Computed values

N12 gives Nb6SnS8 (P-3) a DOS within ~0.4 eV of E_F of 0.334 states/eV per atom.

r2SCAN meta-GGA gives a neutral tantalum monovacancy (V_Ta) (site 2 of 3) in Ta3WC3 (R3m) (28 atoms/cell) a DOS within ~0.4 eV of E_F of 0.346 states/eV per atom.

OFR2 predicts that a rhenium dopant on a tungsten site (Re_W) in UWC2 (Pnma) (25% Re substitution) has a DOS within ~0.4 eV of E_F of 1.066 states/eV per atom.

DFT-LDA gives a chlorine dopant on an oxygen site (Cl_O) (site 1 of 2) in Zr4O (R-3) (1-in-6 replacement) a DOS within ~0.4 eV of E_F of 0.753 states/eV per atom.

r2SCAN meta-GGA predicts that a neutral Ge vacancy (6-fold site) in TiNbGe (P-62m) (27-atom cell) has a DOS within ~0.4 eV of E_F of 0.503 states/eV per atom.

HSE06 hybrid DFT gives a neutral scandium monovacancy (V_Sc) (next to 3 Al, 7 Ga and 3 Pt) in Sc2Pt2Ga3Al (Cm) (32 atoms/cell) a DOS within ~0.4 eV of E_F of 0.371 states/eV per atom.

GGA-PBEsol gives an yttrium dopant on a scandium site (Y_Sc) (site 1 of 4) in Sc9ZrIn2 (P4/mmm) (1-in-18 replacement) a DOS within ~0.4 eV of E_F of 1.365 states/eV per atom.

HSE06 hybrid DFT predicts that Mn7VB8 (Cc) (two widely spaced dopants) has a DOS within ~0.4 eV of E_F of 0.279 states/eV per atom, a spin polarisation of the electronic states near the Fermi level of -5.22 %, a total spin magnetic moment of the cell of 37.07 Bohr magnetons and a highest spin moment of any atom of 3.007 Bohr magnetons.

GGA-PBEsol predicts that Hf4GaAlN2 (Amm2) has a DOS within ~0.4 eV of E_F of 0.315 states/eV per atom.

rVV10 gives a palladium dopant on a niobium site (Pd_Nb) in 1T-niobium disulfide (1-in-9 replacement) a DOS within ~0.4 eV of E_F of 0.554 states/eV per atom.

optB88-vdW gives Ca2RuIrO6 (C2/m) a DOS within ~0.4 eV of E_F of 0.617 states/eV per atom, a spin polarisation of the electronic states near the Fermi level of -1.61 % and a highest spin moment of any atom of 0.575 Bohr magnetons.

HSE03 gives La2AsTe (Pmmn) a DOS within ~0.4 eV of E_F of 0.338 states/eV per atom, a G_H of 35.05 GPa, a modulus of elasticity (Hill average) of 88.63 GPa, a polycrystalline Poisson's ratio ν (Hill average) of 0.264, a polycrystalline longitudinal sound velocity of 4.168 km/s and an aggregate shear-wave velocity V_S of 2.359 km/s.

GGA-PBEsol gives a neutral Mg vacancy in MgPt5Ga (P4/mmm) (28-atom cell) a DOS within ~0.4 eV of E_F of 0.809 states/eV per atom.

r2SCAN meta-GGA predicts that YHfGe (P4/nmm) has a DOS within ~0.4 eV of E_F of 0.686 states/eV per atom.

rev-vdW-DF2 gives a neutral tin monovacancy (V_Sn) (10-fold site) in Ni3Sn4 (R-3m) (28 atoms/cell) a DOS within ~0.4 eV of E_F of 0.461 states/eV per atom.

SCAN gives an aluminum dopant on a platinum site (Al_Pt) in fluorite-type PtSn2 (1-in-8 replacement) (remark: doubtful) a DOS within ~0.4 eV of E_F of 0.361 states/eV per atom.

GGA-PBEsol gives a neutral antimony monovacancy (V_Sb) in Y4SbBi3 (P2/c) (32 atoms/cell) (remark: doubtful: the average over energy may be far from the value at the Fermi level itself, and can even change the other way) a DOS within ~0.4 eV of E_F of 0.265 states/eV per atom.

DFT-LDA gives a zinc dopant on an aluminum site (Zn_Al) (site 2 of 2) in Hf4Nb2Al3C3 (C2/c) (1-in-6 replacement) a DOS within ~0.4 eV of E_F of 0.384 states/eV per atom.

r2SCAN+SOC predicts that a chlorine dopant on a selenium site (Cl_Se) in Rh2AgSe4 (I41/amd) (1-in-16 replacement) has a DOS within ~0.4 eV of E_F of 0.429 states/eV per atom.

r2SCAN meta-GGA predicts that In substituting for Al in A15 Mo3Al (Pm-3n) (1 in 8) has a DOS within ~0.4 eV of E_F of 0.435 states/eV per atom.

GGA-PBEsol gives Bi substituting for Sn in PdNiCuSn (I-4m2) (1 in 8) a DOS within ~0.4 eV of E_F of 0.467 states/eV per atom.

r2SCAN meta-GGA predicts that a molybdenum dopant on an aluminum site (Mo_Al) in B20 PdAl (1-in-16 replacement) has a DOS within ~0.4 eV of E_F of 0.292 states/eV per atom.

r2SCAN meta-GGA predicts that a rhodium dopant on a tin site (Rh_Sn) in A15 V3Sn (25% Rh substitution) has a DOS within ~0.4 eV of E_F of 1.186 states/eV per atom.

r2SCAN meta-GGA gives a neutral Bi-on-Fe antisite in Ba3Fe2BiO9 (P-3m1) (30-atom cell) a DOS within ~0.4 eV of E_F of 0.076 states/eV per atom, a spin polarisation of the electronic states near the Fermi level of 10.83 %, a total spin magnetic moment of the cell of 13 Bohr magnetons and a highest spin moment of any atom of 3.916 Bohr magnetons.

r2SCAN meta-GGA predicts that a bismuth dopant on a tungsten site (Bi_W) (next to 6 Se) in TaWSSe3 (P3m1) (1-in-6 replacement) has a DOS within ~0.4 eV of E_F of 0.420 states/eV per atom.

r2SCAN meta-GGA predicts that an arsenic dopant on a selenium site (As_Se) (site 4 of 7) in Mo3VSe7Te (P3m1) (1-in-21 replacement) has a DOS within ~0.4 eV of E_F of 0.199 states/eV per atom, a spin polarisation of the electronic states near the Fermi level of 18.56 %, a total spin magnetic moment of the cell of 2.589 Bohr magnetons and a highest spin moment of any atom of 1.007 Bohr magnetons.

SCAN gives Mg3TiRh4 (P4/mmm) a DOS within ~0.4 eV of E_F of 0.383 states/eV per atom.

HISS predicts that neutral interstitial nitrogen (N_i) in LaPt4Zn (F-43m) (24 atoms/cell) has a DOS within ~0.4 eV of E_F of 0.313 states/eV per atom.

r2SCAN+SOC predicts that Nb3S4 (P63/m) has a DOS within ~0.4 eV of E_F of 0.421 states/eV per atom.

DFT-LDA predicts that CaAg2SnGe (Cmcm) has a DOS within ~0.4 eV of E_F of 0.356 states/eV per atom.

HISS predicts that Pt4Cu3Al3 (P1) has a DOS within ~0.4 eV of E_F of 0.290 states/eV per atom.

HSE12 gives Y substituting for Zr (site 1 of 2) in Hf4Zr3Ti (Pmn21) (1 in 12) a DOS within ~0.4 eV of E_F of 0.540 states/eV per atom.